Sn3SbAs2 (Immm) / DFT-LDA (remark: doubtful: it includes the strain energy of another functional's geometry) / energy of mixing from SnAs and SnSb in the Fm-3m structure 19.27 meV/atom